First-principles data

[CuF2(H2O)4]⁺(aq), triplet state, octahedral geometry by B3LYP-D4/C-PCM with no outer waters => bond length from Cu to F 1.872 Å, shortest bond length from Cu to water 2.016 Å, longest bond length from Cu to water 2.044 Å
O-modified W(110) (4.7 O nm⁻² added to the bare surface), recoil ejection of W from the surface, kick along the outward normal to W, 10 W-W and 2 W-O bonds to the surface, 1.15 Å below the highest atom, 0.85 nm² cell at 0 K, one trajectory at 12.58 eV recoil by r2SCAN molecular dynamics => rise of the W (at 152.23 fs) 3.52 Å, rise of the W (at 206.23 fs) 4.02 Å, rise of the W (at 272.23 fs) 4.51 Å
alpha-cristobalite SiO2 (101) surface carrying 4.9 × 10¹⁴ single silanols/cm², band of the rock of CH3 bonded to C (mixed with the skeletal bend at N bonded to two C and Hf; the 7th highest in wavenumber of 7 such; one mode per cell) at the reacting site after the step O-H* + Hf(NEt2)4 → O-Hf(NEt2)3* + HNEt2, supercell cross-section 1.6 nm² by r2SCAN+rVV10 (remark: the product may have lower forms; less sure, as it couples to atoms that were held) => share of the named motion in the band 41 %
Si dangling bond back-bonded to two Si and one O near the HfSiO4/Si(001) interface, 0.6 Å into the Si from interface 2, the lower (001) face of Si against HfSiO4, total charge -1, reaction: Si-H + H in a bond of the channel → bare Si + H2 by HISS + transition-state theory with a kT/h prefactor (remark: one path at one site in one model; the bonds that change differ from those named; the same calculation in HSE06 missed its lab check) => log10 of the zero-point-corrected forward rate per second (at 125 °C) -5.1, log10 of the zero-point-corrected forward rate per second (at 400 °C) 2.5, log10 of the zero-point-corrected reverse rate per second (at 125 °C) 5.8, log10 of the zero-point-corrected reverse rate per second (at 400 °C) 8.9
anatase TiO2 (I4_1/amd), Ru interstitial, ground-state configuration along the migration path by GGA-PBEsol (remark: a rival form or path lies close; not checked against measurements) => relaxation volume (charge +4, Fermi level at the valence band top) 16.5 Å³, relaxation volume (charge +4, Fermi level at the conduction band bottom) 11.7 Å³
O-vacancy defect near the interface of an amorphous Y2O3 film on amorphous SiO2, d = 1.3 Å from interface 1 into a-SiO2, first shell 2 Si / 1 Y by HISS (remark: one site in one model; shallow levels aren't counted; includes a wider rearrangement of the stack) => stable charge with the Fermi level at the VBM of amorphous Y2O3 2 e, stable charge with the Fermi level at the CBM of amorphous Y2O3 0.00 e
AlSb (F-43m) with Si replacing 3.12% of the Sb atoms (5.4×10²⁰ cm⁻³), without spin-orbit coupling, r2SCAN+rVV10 cell size and shape kept as before doping, periodically spaced neutral dopants by TASK on r2SCAN geometries (remark: the same calculation in HSE06 missed its lab check) => optical effective mass of the holes 0.412 m_e, unscreened plasma energy 1.34 eV
gaseous TaO(OH)(OtBu)2, name: bis(tert-butoxo)(hydroxo)oxotantalum by binary-encounter-Bethe (BEB) theory on Hartree-Fock orbitals with an ωB97M-V threshold (remark: not checked against measurements) => total electron-impact ionization cross section at 100 eV 29.2 Å², total electron-impact ionization cross section at 200 eV 24.1 Å², total electron-impact ionization cross section at 500 eV 14.6 Å², total electron-impact ionization cross section at 1000 eV 8.94 Å²